First-principles data

Within DFT-LDA, Ti2W3 (R-3m, no. 166) (+3% equibiaxial strain in (0001)) (remark: without LO-TO splitting) is found to have a highest zone-center phonon frequency of 272 cm⁻¹. Within AM05, ZnCo2Ga (Fm-3m, no. 225) (remark: without LO-TO splitting) is found to have a highest zone-center phonon frequency of 270 cm⁻¹. Ir3In2Al (P4/mmm, no. 123) (+3.6% equibiaxial strain in (001)) was studied in DFT (PBEsol) (remark: without LO-TO splitting), where its highest zone-center phonon frequency equals 344 cm⁻¹. Within CAM-B3LYP, Ca2LaTaO6 (R-3) (remark: without LO-TO splitting) is found to have a highest zone-center phonon frequency of 781 cm⁻¹. Within rVV10, VSe2 (P63mc) (remark: without LO-TO splitting) is found to have a highest zone-center phonon frequency of 318 cm⁻¹. Within DFT (PBEsol), PbCd2ZnSe4 (Pm, no. 6) (+2.4% equibiaxial strain in (001)) (remark: without LO-TO splitting) is found to have a highest zone-center phonon frequency of 214 cm⁻¹. Within SevenNet-l3i5 (machine-learned potential), La2Pt4ZnAg3 (C222, no. 21) (-1% equibiaxial strain in (100)) (remark: without LO-TO splitting) is found to have a highest zone-center phonon frequency of 180 cm⁻¹. Within DFT (r2SCAN), Pb2CuO2F2 (I4/mmm) (on the lattice of Ba2CuO2F2) (remark: without LO-TO splitting) is found to have a highest zone-center phonon frequency of 549 cm⁻¹. Within SevenNet-0 (machine-learned potential), SrGeF6 (Fm-3m, no. 225) (remark: without LO-TO splitting) is found to have a highest zone-center phonon frequency of 623 cm⁻¹. Within DFT (r2SCAN), cubic double perovskite Sr2AlNbO6 (remark: without LO-TO splitting) is found to have a highest zone-center phonon frequency of 848 cm⁻¹. Within PET-OMAD-S (machine-learned potential), Ti6In2O (Fm-3m, no. 225) (remark: without LO-TO splitting) is found to have a highest zone-center phonon frequency of 469 cm⁻¹. LiTlS (P3m1, no. 156) was studied in DFT (PBEsol) (remark: without LO-TO splitting), where its highest zone-center phonon frequency equals 376 cm⁻¹. Pb4As2ClBr (P2/m, no. 10) was studied in SevenNet-l3i5 (machine-learned potential) (remark: without LO-TO splitting), where its highest zone-center phonon frequency equals 135 cm⁻¹. Within hybrid DFT (HSE06), Ag2Ni3Zn (P4/mmm, no. 123) (remark: doubtful: it relaxed to a cell whose proportions differ from the given one's by over 8%; without LO-TO splitting) is found to have a highest zone-center phonon frequency of 234 cm⁻¹. PbSnSSe (R3m) (at 0.5 GPa) was studied in DFT (r2SCAN) (remark: without LO-TO splitting), where its highest zone-center phonon frequency equals 231 cm⁻¹. Within EAM (force field), TiPdNiAu (I-4m2, no. 119) (remark: without LO-TO splitting) is found to have a highest zone-center phonon frequency of 242 cm⁻¹.